Calculated properties

According to HSE06 hybrid DFT, the point defect Ti_{Zr} in monoclinic zirconium dioxide (charge -1, spin 1/2, about C1 symmetry, nucleus: O with 3 Zr at 2.13 to 2.23 Å and 1 Ti at 2.18 Å, 2.18 Å from the atom with the most spin) has a ¹⁷O Fermi contact term of 1.61 MHz, an anisotropic part b of the ¹⁷O hyperfine interaction (A∥ = a_iso + 2b) of -2.07 MHz, an atomic spin population (Voronoi partitioning) of 0.014 electrons and a p-orbital spin population in the atom's PAW sphere of 0.001 electrons.
According to r2SCAN on HSE06 geometries, the Ta_{Hf}-Mg_{Hf} associate in monoclinic hafnia (space group P21/c, monoclinic) (charge -2, spin 1/2, about C1 symmetry, nucleus: O with 1 Hf at 1.97 Å, 1 Ta at 1.99 Å and 1 Mg at 2.15 Å, 1.99 Å from the atom with the most spin) (remark: in a test radical the isotropic part was over 25% off the all-electron value) has a ¹⁷O Fermi contact term of 1.25 MHz and an anisotropic part b of the ¹⁷O hyperfine interaction (A∥ = a_iso + 2b) of -3.22 MHz.